First-principles data

1. cubic CaWF6 [Fm-3m, #225]: DFT-PBEsol (remark: doubtful: the average over energy may be far from the value at the Fermi level itself, and can even change the other way) D(E) averaged from about 0.2 eV below to about 0.2 eV above EF 1.808 states/eV per atom
2. cubic CaYPt2 [Fm-3m, #225]: HSE12s+SOC D(E) averaged from about 0.2 eV below to about 0.2 eV above EF 0.388 states/eV per atom, ⟨vF⟩ 8.523 10⁵ m/s
3. YZrPd2 [Amm2]: DFT-HSE06 D(E) averaged from about 0.2 eV below to about 0.2 eV above EF 0.517 states/eV per atom, ⟨vF⟩ 4.525 10⁵ m/s
4. tetragonal SnGe4C [I-4m2, #119], at 3 GPa: mBEEF D(E) averaged from about 0.2 eV below to about 0.2 eV above EF 0.164 states/eV per atom
5. VSe [P63/mmc]: TPSS (remark: not the ground state) D(E) averaged from about 0.2 eV below to about 0.2 eV above EF 0.565 states/eV per atom, ⟨vF⟩ 2.727 10⁵ m/s, spin polarization near EF 32.53 %, largest atomic spin magnetic moment 2.398 Bohr magnetons
6. Heusler MnCo2Si [Fm-3m, #225], +4.5% biaxial strain in the (110) plane, other dimensions held: DFT-HSE06 D(E) averaged from about 0.2 eV below to about 0.2 eV above EF 0.496 states/eV per atom, spin polarization near EF -34.16 %, largest atomic spin magnetic moment 3.673 Bohr magnetons, elastic strain energy 54.69 meV/atom, avg. in-plane stress (+ = tension) 13.12 GPa; vs experiment: unstrained MnCo2Si (Heusler, Fm-3m): ordered moment = 3.57 μB (for Mn)
7. cubic Ta2WMo [F-43m, #216]: DFT-HSE06 D(E) averaged from about 0.2 eV below to about 0.2 eV above EF 0.619 states/eV per atom, ⟨vF⟩ 7.817 10⁵ m/s
8. cubic LiCu2Si [Fm-3m, #225], at 15 GPa: DFT-r2SCAN D(E) averaged from about 0.2 eV below to about 0.2 eV above EF 0.197 states/eV per atom, ⟨vF⟩ 11.51 10⁵ m/s
9. orthorhombic Mg2CuIn [Cmmm, #65]: DFT (LDA) D(E) averaged from about 0.2 eV below to about 0.2 eV above EF 0.292 states/eV per atom, ⟨vF⟩ 10.09 10⁵ m/s
10. tetragonal WGe2 (tungsten digermanide) [I4/mmm, #139]: DFT-HSE06 D(E) averaged from about 0.2 eV below to about 0.2 eV above EF 0.101 states/eV per atom
11. rhombohedral Sn2PbSi [R3m, #160]: DFT-r2SCAN D(E) averaged from about 0.2 eV below to about 0.2 eV above EF 0.138 states/eV per atom
12. hexagonal HfAgSi [P-6m2, #187]: DFT (LDA) D(E) averaged from about 0.2 eV below to about 0.2 eV above EF 0.514 states/eV per atom, ⟨vF⟩ 2.971 10⁵ m/s